Computed values

Formula	Space group	System	Method	Result
GaCo₄Se₈	F4̄3m, #216	-	DFT (PBEsol)	formation energy -0.4 eV/atom
Al₃PtCo₂Zr₃(101̄0) surface	P6̄2m, #189	6.0 Å thin film	rVV10	work function 3.8 eV